Calculated properties

Crystal; Space group; Theory; Result
NiCo2F6; P42/mnm; r2SCAN+U shifted to the HSE06 gap; "refractive index extrapolated to infinite wavelength 1.55; ε_∞ 2.39; index of refraction at 589 nm 1.56; zero-frequency electronic birefringence Δn(0) 0.022; birefringence Δn at 589 nm 0.023; Abbe no. 65"
Au1 Ga1 Pd2 Sc4; R-3m, #166; r2SCAN meta-GGA; "400–700 nm absorption cross section per volume of a sphere in water in the small-particle limit 24 μm²/μm³; 700–1350 nm absorption cross section per volume of a sphere in water in the small-particle limit 9.6 μm²/μm³"
NaLiHfF6; P-31c; r2SCAN meta-GGA; valence-band separation E_v1 − E_v2 0.00 eV
magnesium manganite; Cm, #8; r2SCAN+U; C46 22.7 GPa
B4 Ni1 Tb1; I4/mmm, #139; r2SCAN meta-GGA; "shear modulus G 151 GPa; elastic modulus 361 GPa; Poisson ratio 0.20; ρ_calc 7.20 g/cc; bulk modulus 198 GPa; universal anisotropy index A^U 0.16"
KSr2BiF8; I4/mmm; r2SCAN meta-GGA; "distance to the convex hull 9 meV/atom; E_coh per atom 4.65 eV per atom; ρ_calc 4.90 g/cc; energy of formation including the spin-orbit interaction -3.457 eV per atom"
scheelite-type CsTcO4; I41/a; r2SCAN meta-GGA; mean atomic volume 21.3 Å³/atom
ScZr; Pmmn; r2SCAN meta-GGA; "occupation n_3d per Sc atom 1.8; occupied Sc 3d band centre relative to E_F -0.93 eV; occupation n_4d per Zr atom 3.2; occupied Zr 4d band centre relative to E_F -1.16 eV"
CsLi2BrCl2; Cmcm; r2SCAN+rVV10; computed minimum direct band gap 5.79 eV
Co3 Ni1 Y4; Pmm2, #25; r2SCAN meta-GGA; "C44 37.4 GPa; C55 32.2 GPa; C66 35.0 GPa"
Cu2 Ga5 Y1; Immm, #71; r2SCAN meta-GGA; "occupation n_4p per Ga atom 2.3; occupied Ga 4p band centre relative to E_F -4.27 eV"
Bi2 C1 Hf3; Immm, #71; r2SCAN+rVV10; DOS at the Fermi level (SOC included) 0.50 per eV per atom